- TlBS2 in R-3m, at 300 K: r2SCAN meta-GGA lattice contribution to the thermal conductivity along a within one grain of size 100 nm 1.1 W/mK, lattice thermal conductivity along the b axis within a single 100 nm grain 1.1 W/mK, lattice thermal conductivity along the c axis within a single 100 nm grain 0.27 W/mK
- Y4AgBiS8 in R3m, no. 160, holes: r2SCAN with spin–orbit coupling thermoelectric power at 900 K and a carrier density of 1e+18 cm⁻³ 693 μV/K, thermoelectric power at 900 K and a carrier density of 1e+19 cm⁻³ 494 μV/K, thermoelectric power at 900 K and a carrier density of 1e+20 cm⁻³ 297 μV/K, thermoelectric power at 900 K and a carrier density of 1e+21 cm⁻³ 108 μV/K